r2SCAN+rVV10 gives a surface Si atom (bonded to 3 O, and to F of the adsorbate; level with the adsorbate-free surface's top heavy atom) beside adsorbed atomic F on amorphous SiO2 with 4.1 OH per nm² (coverage 0.69 per nm²) (remark: one small patch, and a learned potential made the glass; the surface is metastable, as it has a lower form; a bond of the surface opens) a shortest bond length Si-O of 1.61 Å, a longest bond length Si-O of 1.62 Å and a bond length Si-F (to the adsorbate) of 1.59 Å.